Calculated properties

r2SCAN meta-GGA predicts that D1a WNi₄ (uniaxially strained by +2.4% along [110], zero transverse strain) (remark: without LO-TO splitting) has a top zone-centre optical mode of 261 cm-1.
r2SCAN meta-GGA predicts that Hf₃SnO₈ (hafnium tin oxide) (space group I-42m, No. 121) (remark: doubtful: the cell and its end members may not have kept one structure) has an enthalpy of mixing ΔH_mix from the P42/nmc end members HfO₂ and SnO₂ of -12.95 meV per atom.
DFT (PBEsol) predicts that the Ca-Sc-Zn compound CaScZn₄ (space group Pmmm, No. 47) has a ΘD (elastic) of 345.4 K.
WC gives TiVSi (titanium vanadium silicide) (space group P4/nmm, No. 129) (uniaxially strained by -1% along [100]) a density of states within about 0.2 eV of the Fermi energy of 0.536 states/eV per atom.